Crystal; Case; Theory; Remark; Shortest C-Ru distance (adsorbate C, surface Ru) [Å]; Shortest O-Ru distance (adsorbate O, surface Ru) [Å]; max. C-H bond length (adsorbate) [Å]; C–O bond length in the adsorbate [Å]; O–H bond length in the adsorbate [Å]
O-precovered Ru(10-15) (8.9 O per nm²) with adsorbed CH2OH; 1.35 nm² cell; rev-vdW-DF2; the search may have missed a lower arrangement of the layer; 2.13; 2.33; 1.10; 1.43; 0.99